Calculated properties

transition-state theory on ωB97M-V//r2SCAN+rVV10 run on amorphous HfO2 with 6.7 OH per nm², reaction C3H9Si* + H2O → C3H10OSi + H* at a full inhibitor layer of (diethylamino)trimethylsilane (bound by SiMe3(NEt2) + H* → SiC3H9* + C4H11N; 2.5 per nm²), 1.19 nm² cell, gas at 10 Pa (remark: r2SCAN+rVV10 missed its lab check on layers' densities and losses; one patch of a glass that a learned potential made; with estimated vibrations) finished: common logarithm of the forward reaction rate coefficient (per second, from the adsorbed state) at 250 °C = -6.7
HSE06 on r2SCAN geometries run on indium zinc oxide (amorphous, 5 In per 1 Zn), metal with a share of the trapped electrons at an O vacancy (charge 0) (remark: such values missed their lab check, which had only other elements; a learned potential made the glass; most sites may ionize in a larger cell; some sites aren't minima in HSE06; some sites include a lasting rearrangement of the glass) finished: mean magnitude of the ¹¹⁵In quadrupolar coupling constant C_Q over the 4 sites coordinated by 5 O = 251 MHz
r2SCAN+rVV10 run on Rh(111) with a terrace Cl coverage of 4.0 nm⁻², etch step *RhCl + *Cl → RhCl2(g) (the Rh is an adatom, and takes Cl from the terrace), 0.99 nm² cell (remark: r2SCAN+rVV10's magnetism here may be an artefact; the open-shell product is less sure) finished: ΔE_ZPE for the reaction to the separated products = -0.03 eV
r2SCAN run on wurtzite aluminum nitride, Se_N center (remark: may be far off, from a poor partition) finished: Bader charge on Se for defect charge state q = +1 = -1.68 e
r2SCAN run on InGaZnO4 (amorphous, quench rate = 3 K/ps), In atom (bonded to 6 O; 2.31 Å from the defect) at an O vacancy (charge +2; the missing O was bonded to 1 In, 1 Ga and 2 Zn; nearest metals Zn at 2.1 Å, Zn at 2.2 Å, Ga at 2.2 Å, In at 2.3 Å and Ga at 2.9 Å) (remark: such values missed their lab check, which had only other elements; a learned potential made the glass) finished: QCC C_Q for In-115 = -159 MHz, EFG tensor asymmetry = 0.46
ωB97M-V//ωB97X-D3(BJ) run on removal of a neutral NH2 fragment from AlH2(NH2)⁺ in vacuum to leave AlH2⁺ (remark: not checked against measurements) finished: energy of dissociation at 0 K = 2.21 eV
r2SCAN run on amorphous phase of In-Ga-Zn-O with 2:1:1 cation stoichiometry, H atom (neighbours Zn at 1.67 Å (which has 4 O), In at 1.94 Å (4 O); nearest O at 2.53 and 2.73 Å; H at 2.11 Å) at an O vacancy holding two H (charge +1; as two H on metals; the missing O was bonded to 1 In, 1 Ga and 2 Zn; nearest metals In at 1.8 Å, Zn at 2.2 Å, Zn at 2.2 Å, Ga at 2.3 Å and Zn at 3.5 Å) (remark: a learned potential made the glass; the structure isn't a minimum in HSE06; this form is never the stable one in HSE06) finished: s-channel spin population in the atom's projector augmented-wave sphere = 0.119 electrons
RPBE//r2SCAN+rVV10 run on Si(100)-(2×1):Br with one Br on each dimer atom, etch step (*Si)2(*SiBr)SiBr + Br(g) → (*Si)2SiBr2 + *SiBr• (Br• breaking the Si-Si dimer bond), 1.18 nm² cell (remark: not checked against measurements; without the halogen atom's spin-orbit coupling) finished: E_ads before reaction (negative = bound) = -0.12 eV